Calculated properties

HSE06 ΔSCF on r2SCAN+rVV10 geometries run on bixbyite-phase Y₂O₃(111) after hydroxylation, with 3.1 OH/nm² in bridging positions, surface Y atom (bonded to 5 O, and to O of the adsorbate; 1.5 Å below the adsorbate-free surface's top heavy atom) beside reacted HCOOH (split into CHO2 (on Y) and H (on O)), θ = 0.52 nm⁻² (remark: its lab check passed, but had no case like this; its calibration, in a metal, may not carry over; other products may be lower; less sure for a transition metal in a compound) finished: binding energy Eb of the yttrium 3d5/2 level with respect to the vacuum level of the surface without adsorbates (calibrated to one measured line) = 160.55 eV